First-principles data

* ordered In0.25Al0.75As (space group P-43m, #215), ruthenium substitutional on indium, an ordered alloy: HSE06 distance from the Ru atom to its nearest neighbour, As (charge +1) 2.38 Å, displacement of the Ru atom from the lattice site (charge +1) 0.02 Å, distance from the Ru atom to its nearest neighbour, As (charge 0) 2.40 Å, displacement of the Ru atom from the lattice site (charge 0) 0.09 Å, distance from the Ru atom to its nearest neighbour, As (charge -1) 2.44 Å, displacement of the Ru atom from the lattice site (charge -1) 0.00 Å